{"compound": "Be11C4N2", "space_group": "P-4m2", "method": "diffusion Monte Carlo on cohesion (with LDA's fixed nodes)", "E_coh (DMC) [eV/atom]": 5.02}
{"compound": "Cs2TeO3", "space_group": "P-3, No. 147", "method": "diffusion Monte Carlo on cohesion (with LDA's fixed nodes)", "E_coh (DMC) [eV/atom]": 3.43}
{"compound": "Li6Zr2O7", "space_group": "C2/c, No. 15", "method": "diffusion Monte Carlo on cohesion (with LDA's fixed nodes)", "E_coh (DMC) [eV/atom]": 5.54}
{"compound": "K3Y(BO3)2", "space_group": "Pnnm", "method": "diffusion Monte Carlo on cohesion (with LDA's fixed nodes)", "E_coh (DMC) [eV/atom]": 5.76}